{"compound": "ordered In0.75Ga0.25Te0.375Se0.375S0.25", "space_group": "Cm, #8", "method": "r2SCAN+D3(BJ)", "remark": "doubtful: it includes the strain energy of another functional's geometry", "enthalpy of mixing ΔH_mix from the R3m end members In3GaSe3S and In3GaTe3S [meV per atom]": 5.035}
{"compound": "ordered In0.75Ga0.25Te0.125Se0.625S0.25", "space_group": "Cm, #8", "method": "r2SCAN+D3(BJ)", "remark": "doubtful: it includes the strain energy of another functional's geometry", "enthalpy of mixing ΔH_mix from the R3m end members In3GaSe3S and In3GaTe3S [meV per atom]": 9.714}